## pair of neutral Zr and Hg atoms in vacuum, lowest-energy state found, with respect to the isolated atoms
scalar-relativistic PBE0 results
remark: not checked against measurements
interaction energy ΔE$_{int}$ at 2.4 Å: 0.370 eV
interaction energy ΔE$_{int}$ at 2.6 Å: -0.214 eV
interaction energy ΔE$_{int}$ at 2.8 Å: -0.414 eV

## ZnInGaO$_4$ in R3m, No. 160, phosphorus atom occupying a zinc lattice site (PZn), at the chemical-potential limit giving the lowest formation energy, Δμ(P) = -1.35 eV, Δμ(Zn) = -0.21 eV (elemental references)
r2SCAN with HSE06 band edges results
remark: an unsure finite-size correction; not checked against measurements
charge-state +3 formation energy (E$_F$ at the VB maximum): -7.37 eV
formation energy with the Fermi level at midgap: -2.83 eV